Computed values

- ZnS [Cmcm]: DD-RSH-CAM calculated E_gap 1.82 eV [lab value: ZnS (sphalerite, F-43m): band gap = 3.6 eV (at Γ)]